Computed values

Calculations on interstitial H near the interface of SiO2 on GaN(1-100) (4.6 Å into the amorphous SiO2 from interface 1, bonded to 1 O at charge +1, bonded to 1 Si at charge -1) with TASK (remark: one site in one model; its depth differs with its charge; the same calculation in HSE06 missed its lab check) yield a transition level above valence band of GaN (+1/-1) of 2.99 eV.
Calculations on a V_O–H complex near the Al2O3/GaN(0001) interface (a-Al2O3/GaN(000-1) N-face, interface 2, 1.1 Å into the a-Al2O3) with TASK (remark: one site in one model; one charge is only metastable; the passivant doesn't stay bonded at the defect; the defect moves or rebonds away from this site; includes a wider rearrangement of the stack; its depth differs with its charge; the same calculation in HSE06 missed its lab check) yield a transition level above valence band of GaN (+3/+2) of 3.60 eV.
Calculations on an N vacancy with added H near the interface of Si3N4 on the polar faces of GaN (Ga-face GaN(0001)/Si3N4, interface no. 1, 3.9 Å on the GaN side) with hybrid DFT (HSE06) (remark: one site in one model; the passivant doesn't stay bonded at the defect; this method missed its lab check) yield a transition level above valence band of GaN (+2/0) of 2.07 eV.
Calculations on an N vacancy with added 2 H near the interface of pseudomorphic Al0.25Ga0.75N on GaN(0001) (1.0 Å into the Al0.25Ga0.75N from interface 1, the Ga face, (0001), of GaN against Al0.25Ga0.75N) with HISS (remark: one site in one model; the same calculation in HSE06 missed its lab check) yield a transition level above valence band of GaN (+3/+1) of 1.38 eV and a transition level above valence band of GaN (+1/-1) of 3.85 eV.
Calculations on a Ga vacancy holding 3 added H near the Al2SiO5-on-GaN(0001) interface (Ga-face GaN(0001)/Al2SiO5, interface no. 1, 3.5 Å on the GaN side) with HISS (remark: one site in one model; includes a wider rearrangement of the stack; an unsure charge correction; its depth differs with its charge; the same calculation in HSE06 missed its lab check) yield a transition level above valence band of GaN (+6/+5) of 0.92 eV and a transition level above valence band of GaN (+5/0) of 1.33 eV.
With HISS, we obtain for an H interstitial near the HfO2/GaN(0001) interface (2.5 Å inside GaN from interface 1, where its (0001) Ga face meets HfO2, bonds to 1 N in charge state +1 and to 3 Ga in charge state -1) (remark: one site in one model; one charge is only metastable; the same calculation in HSE06 missed its lab check) a transition level above valence band of GaN (+1/0) of 4.34 eV.
With TASK, we obtain for an Al vacancy near the interface of pseudomorphic Al0.5Ga0.5N on GaN(0001) (4.1 Å into the Al0.5Ga0.5N from interface 1, the Ga face, (0001), of GaN against Al0.5Ga0.5N, at a site bonded to 4 N) (remark: one site in one model; the same calculation in HSE06 missed its lab check) a transition level above valence band of GaN (0/-1) of 0.89 eV, a transition level above valence band of GaN (-1/-2) of 1.34 eV and a transition level above valence band of GaN (-2/-3) of 1.62 eV.